Calculated properties

With GGA-PBEsol, we obtain for Ag3Zn intermetallic (I4/mmm, #139) an electron-phonon resistivity at 300 K of 4 μΩ·cm.
Calculations on Rb2NaInBr4 (P2/m) with optB88-vdW yield a volume of 36 Å3/atom.
With PBE0, we obtain for RbCsZn2As2 (P-3m1) a volume of 30 Å3/atom.
With optB88-vdW, we obtain for TiPt2S3Se3 (P3m1, #156) (ε_biax = -4.5% in the (0001) plane, all other strains zero) a calculated band gap of 0.0 eV.
With PET-MAD-S 1.6 (machine-learned potential), we obtain for Sc2SSe2 (C2/m, #12) a volume of 23 Å3/atom.
With r²SCAN, we obtain for Y3CuSe6 (yttrium copper selenide) (P-1, #2) a mean density of states in a window of roughly ±0.2 eV centred on E_F of 0.165 states/eV per atom.
Calculations on Sn2PtSSe5 (P3m1, #156) with r2SCAN+rVV10 yield a harmonic average of the effective mass of holes over crystal directions of 1.056 m0.
With GGA-PBEsol, we obtain for Ca4H5F3 (P-43m, #215) a static k value of 9.
With LDA, we obtain for Rb4KH5 (rubidium potassium hydride) (R-3m, #166) (under biaxial strain of -3% in the (0001) plane) an E(ε) − E(0) of 4.229 meV/atom and a direction-averaged in-plane stress σ_ip (positive for tension) of -0.965 GPa.
Calculations on Ta2O5 (tantalum oxide) (Cmmm, #65) with GGA-PBEsol yield a softest optical mode frequency at q = 0 (negative if unstable) of 10.23 cm⁻¹, a lattice thermal conductivity (κ_xx + κ_yy + κ_zz)/3 at room temperature of 13.25 W/m·K and a mean phonon thermal conductivity κ_ph at room temperature, excluding phonon-isotope scattering of 13.26 W/m·K. Experimentally, Ta2O5 (phase not stated) has a thermal conductivity of 0.12 W/(m K) (cross-plane, 0.5-2.0 um sputtered film on silicon).
With optB88-vdW, we obtain for HfTa2N (hafnium tantalum nitride) (P4/nmm, #129) a mean density of states in a window of roughly ±0.2 eV centred on E_F of 0.669 states/eV per atom.
Calculations on In3TeIS (P3m1, #156) (at the lattice parameters of In3TeSeS) with r²SCAN (remark: doubtful) yield a mean density of states in a window of roughly ±0.2 eV centred on E_F of 0.372 states/eV per atom.
With rVV10, we obtain for SnB2O3Cl2 (P31m, #157) a G_Hill of 44.05 GPa, an aggregate Young's modulus Y (VRH) of 114.0 GPa, an elastic stiffness coefficient c11 of 211.2 GPa, an elastic stiffness coefficient c12 of 97.29 GPa and an elastic stiffness coefficient c13 of 40.14 GPa.
With PET-OMat-S (machine-learned potential), we obtain for MgScCo2Ni2 (Imm2) a formation enthalpy of -0.3 eV atom⁻¹.
Calculations on SrHfPd2 intermetallic (P4/mmm, #123) with GGA-PBEsol yield a formation enthalpy of -0.6 eV atom⁻¹.
With HSE06+D3(BJ), we obtain for CuC2N2Te2 (P-1, #2) a volume of 20 Å3/atom.
Calculations on RbSc2Br7 (Cmmm) with r2SCAN+D3(BJ)-ATM yield an electron band mass of 1.14 m0.
With PET-OMAD-S (machine-learned potential), we obtain for NaIrTe2 (sodium iridium telluride) (P-3m1, #164) a softest optical mode frequency at q = 0 (negative if unstable) of 114.8 cm⁻¹, a lattice thermal conductivity (κ_xx + κ_yy + κ_zz)/3 at room temperature of 5.357 W/m·K, a κ_ph(300 K) perpendicular to the c axis of 7.501 W/m·K, a κ_ph ∥ c at room temperature of 1.067 W/m·K and a mean phonon thermal conductivity κ_ph at room temperature, excluding phonon-isotope scattering of 5.413 W/m·K.
Calculations on MgScMoO4 (magnesium scandium molybdenum oxide) (Imma, #74) with GGA-PBEsol yield a K_0 of 181 GPa.
With GGA-PBEsol, we obtain for Y3ZrO (Pm-3m) an electron-phonon resistivity at 300 K of 50 μΩ·cm.
With r²SCAN, we obtain for Ca2BiSb2 (calcium bismuth antimonide) (Immm, #71) a softest optical mode frequency at q = 0 (negative if unstable) of 55.80 cm⁻¹.
Calculations on Sr2MnSnO6 (strontium manganese tin oxide) (I4/m, #87) (at the lattice parameters of Sr2TiSnO6) with r²SCAN (remark: without LO-TO splitting) yield a top zone-centre optical mode of 732 cm⁻¹.
With PET-OMAD-S (machine-learned potential), we obtain for ZrSiC2 (P3m1, #156) a softest optical mode frequency at q = 0 (negative if unstable) of 152.9 cm⁻¹.
With r²SCAN, we obtain for Y2O3 (yttrium oxide) (Pbcn, #60) (at 10 GPa) a softest optical mode frequency at q = 0 (negative if unstable) of 94.43 cm⁻¹, a direction-averaged optical dielectric constant of 4.024 and a long-wavelength index of refraction (isotropic average) of 2.006. Experimentally, Y2O3 (Ia-3) at ambient pressure has an electronic permittivity of 3.7 (square of refractive index). Experimentally, Y2O3 (bixbyite, Ia-3) at ambient pressure has a refractive index of 1.91 (at 589 nm).